| Formula | Symmetry | System | Functional | Result |
|---|---|---|---|---|
| Al2CoO4 spinel | - | +2.4% equibiaxial strain in (001) | PET-OMat-S (machine-learned potential) | strain energy 7.862 meV/atom; ⟨σ_∥⟩ (tension positive) 5.328 GPa |
| In2CdMg2SiO8 | Cm, no. 8 | +0.8% equibiaxial strain in (001) | PW91 | calculated lowest direct bandgap 1.438 eV |
| Zn2MgO3 | P-3m1, no. 164 | under 6 GPa pressure | PBE | lattice parameter a 3.015 Å; c lattice constant 7.361 Å; density 5.820 g/cc; average nearest-neighbor distance 2.120 Å; d_min(Mg–first shell) 2.099 Å; distance from Mg to its farthest first-shell neighbor 2.099 Å |
| Sr2ZrHfO6 | I4/m | - | LDA | average electron effective mass 0.67 m_e |
| Bi | Im-3m, no. 229 | under 0.5 GPa pressure | PW91 | electronic DOS g(E_F) 0.683 states/eV per atom; average v_F 13.21 10⁵ m/s |
| Sc2Ge3Te6 | R3m, no. 160 | - | rev-vdW-DF2 | ΔE_f -0.58 eV atom⁻¹ |
| Zn4MgS5 | R3m, no. 160 | (0001) biaxial strain, ε_∥ = +3%, ε_⊥ = 0 | PBE+D3(BJ) | calculated band-gap energy 1.87 eV |
| ZnMgO2 | P3m1, no. 156 | uniaxially strained by +1.6% along [0001], zero transverse strain | PBE | m_h* (harmonic average over directions) 0.967 m_e; strain energy 1.507 meV/atom; uniaxial normal stress (compression negative) 2.760 GPa |